Calculated properties

With r2SCAN, we obtain for BaCa2S3 in P-3m1 a volume of 26.3 Å³/atom.
With HSE06, we obtain for Ca2AuGa3 in Cm (-2.4% [001] uniaxial strain) a volume of 21.2 Å³/atom.